First-principles data

At the EV93 level, a two-dimensional (2D) nanosheet of AlSiTe [R-3m] (layer number N = 1) shows a directional harmonic mean hole mass ⟨1/m_h*⟩⁻¹ of 2.588 mₑ.
According to PBEsol+D3(BJ), Ba2CuAg3O4 [C2/m] has a directional harmonic mean hole mass ⟨1/m_h*⟩⁻¹ of 0.652 mₑ and an enthalpy of mixing ΔH_mix from the I41/amd end members BaAg2O2 and BaCu2O2 of -2.514 meV per atom.
According to EV93, a two-dimensional (2D) nanosheet of SbSeCl [P21/m] (number of layers: 2) has a directional harmonic mean hole mass ⟨1/m_h*⟩⁻¹ of 1.533 mₑ.
According to r2SCAN, Bi2S3 (bismuth sulfide) [P31c] has a directional harmonic mean hole mass ⟨1/m_h*⟩⁻¹ of 0.493 mₑ.
At the PBEsol+U level, KAg2VO4 [I-42m] shows a directional harmonic mean hole mass ⟨1/m_h*⟩⁻¹ of 1.248 mₑ.
According to PBEsol, ordered Zn2.5Cd0.5BeS2Te2 [Cm] has a directional harmonic mean hole mass ⟨1/m_h*⟩⁻¹ of 0.271 mₑ and an enthalpy of mixing ΔH_mix from the Pm end members Cd3BeS2Te2 and Zn3BeS2Te2 of -0.233 meV per atom.
According to r2SCAN, Ba2Sc2O2Te3 [C2/m] (remark: doubtful) has a directional harmonic mean hole mass ⟨1/m_h*⟩⁻¹ of 0.438 mₑ.
At the r²SCAN+D3(BJ) level, a two-dimensional (2D) nanosheet of BiSbS2I2 [Pmn21] (layer number N = 1) (remark: doubtful: the k-points may have missed a band edge, or a crossing of bands) shows a directional harmonic mean hole mass ⟨1/m_h*⟩⁻¹ of 1.345 mₑ.
According to r2SCAN, GaAl2B2As5 [R3m] has a directional harmonic mean hole mass ⟨1/m_h*⟩⁻¹ of 0.225 mₑ.
According to r²SCAN+D3(BJ), Sb2SnTe4Se [P1] (remark: doubtful) has a directional harmonic mean hole mass ⟨1/m_h*⟩⁻¹ of 0.369 mₑ.
At the PBEsol level, Na7Ag5Sb4O16 [P2] shows a directional harmonic mean hole mass ⟨1/m_h*⟩⁻¹ of 1.708 mₑ.
According to r2SCAN, Li3Lu3SeS5 [Cm] has a directional harmonic mean hole mass ⟨1/m_h*⟩⁻¹ of 0.826 mₑ, a Voigt–Reuss–Hill shear modulus of 33.83 GPa, a VRH Young's modulus of 83.62 GPa, an enthalpy of mixing ΔH_mix from the R-3m end members LiLuS2 and LiLuSe2 of 3.603 meV per atom, a ν_H of 0.236 and an isotropic aggregate V_P of 4.229 km s⁻¹.
According to PBEsol, ordered Cd0.4Zn0.6Te0.2S0.2Se0.6 [Pm] has a directional harmonic mean hole mass ⟨1/m_h*⟩⁻¹ of 0.272 mₑ and an enthalpy of mixing ΔH_mix from the R3m end members Cd2Zn3S2Se3 and Cd2Zn3Te2Se3 of 2.317 meV per atom.
According to r2SCAN, Bi2YInO6 [Pc] (remark: doubtful) has a directional harmonic mean hole mass ⟨1/m_h*⟩⁻¹ of 2.216 mₑ.
According to PBEsol, Ba3SrTaNbO9 [P3m1] has a directional harmonic mean hole mass ⟨1/m_h*⟩⁻¹ of 1.819 mₑ and a maximum zone-centre phonon frequency ω_max of the modelled cell of 828.1 cm-1.
According to SCAN, a two-dimensional (2D) nanosheet of PbAt2 [P63mc] (layer number N = 1) has a directional harmonic mean hole mass ⟨1/m_h*⟩⁻¹ of 0.995 mₑ.